compound  space group  case  method  remark  r²SCAN adsorption energy of CO [eV]
(0001)-oriented Ti$_3$N surface  R$\bar{3}$c, #167  slab: large  r2SCAN  -  -3.893
(100)-oriented Mg$_2$TiIr$_5$B$_2$ surface  P4/mbm, #127  -  r2SCAN  -  -2.228
(100)-oriented copper tantalum telluride surface  P$\bar{4}$3m, #215  -  r2SCAN  -  -1.47
Pd4Si  Cmmm  -  r2SCAN  −1.53 eV and −1.85 eV on other faces  -1.759